Calculated properties

r2SCAN gives NbCo<sub>2</sub>Pd [R-3m, #166] a magnetic moment of 0.00 μB per atom.